Crystal	Space group	Method	Calculated band gap [eV]
monoclinic AgMoPO$_{4}$F$_{2}$	C2	r²SCAN+U	1.43